Compound; Symmetry; System; Functional; Remark; Result
hydroxylated monoclinic ZrO2 (-111) surface with a bridging OH density of 4.5 nm⁻²; -; "tricarbonyl(trimethylenemethane)ruthenium adsorbed on a full inhibitor layer of acetylacetone (enol) (bound by Hacac + OH* → C5H7O2* + H2O; 3.0 per nm²), surface cell area 1.33 nm²"; r²SCAN+rVV10; -; "minimum molecule–inhibitor H–H distance 2.18 Å; Δz of the precursor's Ru from the undisturbed layer's top heavy atom, positive above it 2.6 Å; total Bader charge of the adsorbed molecule -0.01 e"
adsorbed CF4 on the hydroxylated (-111) surface of monoclinic HfO2, with 2.3 terminal and 2.3 bridging OH groups per nm²; -; adsorbed without dissociation, 0.76/nm²; ωB97M-V//r²SCAN+rVV10; not checked against measurements; Ead (negative values indicate attraction to the surface) -0.40 eV
Hf(OH)3-NH2 + HCl reaction in water (Hf–N cleavage, cluster model of an oxidized Hf nitride surface); -; route starting with metal binding of the new group, in 1 M pre-associated etchant with 3 extra explicit solvent waters; ωB97M-V/SMD//B3LYP-D4; "this method missed its lab check; the change with temperature is unreliable; the metal has fewer neighbors than in many solids, so may react far more easily than its film; the metal may hold too few waters; ωB97M-V's barriers on metals are below measured ones"; "largest free energy barrier at 80 °C measured from the reactants or any preceding minimum 65.3 kJ/mol; log10(k_Eyring/s⁻¹) per bond at 80 °C with 1 mol/L pre-associated etchant 3.2"
osmium (Os); P6_3/mmc; vacancy-assisted tungsten migration, substitutional on the Os site, paired with V_Os; RPBE on r²SCAN geometries; the same calculation in r2SCAN missed its lab check on differences between solutes; "activation energy of diffusion with equilibrium vacancies 6.07 eV; Ea for diffusion at constant cv 3.00 eV"
gaseous N2F4; -; name: tetrafluorohydrazine; ωB97M-V//ωB97X-D3(BJ); "not checked against measurements; spin-contaminated"; VDE of the anion (dissociated into weakly bound fragments) 5.03 eV
nickel monoaluminide (NiAl); Pm-3m; freestanding 0.74-nm-thick (111)-oriented thin film, ordered array of 7.1 nitrogen adatoms per nm² on the upper face of 9 atomic layers ending in aluminum on both sides; PBEsol on rescaled r²SCAN geometries; not checked against measurements; nitrogen adsorption energy ΔE_ads per adatom (referenced to ½ N2, negative if favorable, without zero-point correction) -0.38 eV
amorphous 5:1:6 indium-gallium-zinc oxide; -; O atom (neighbours Ga at 1.94 Å (which has 5 O), Zn at 1.99 Å (5 O), In at 2.07 Å (6 O), In at 2.20 Å (5 O)), quenched structure 3 without defects, reorganized into a lower-energy form, spectrum broadened by 1 eV, energy scale aligned using the measured ZnO peak; r²SCAN with a full core hole; "such values missed their lab check; a learned potential made the glass"; "E_onset (O K-edge, σ = 0.25 Mb) 532.22 eV; O K-edge absorption centroid position in the 528–548 eV window 538.69 eV; energy of the 1st of 2 peaks in the oxygen K-edge X-ray absorption spectrum 534.2 eV; energy of the 2nd of 2 maxima in the oxygen K-edge X-ray absorption spectrum 535.8 eV"
pair of neutral Ne and Cd atoms in vacuum; -; head-on approach along the lowest potential curve found, at the stated c.m. energy; scalar-relativistic LDA; not checked against measurements; "closest-approach distance at 1000 eV 0.4914 Å; closest-approach distance at 3000 eV 0.3227 Å"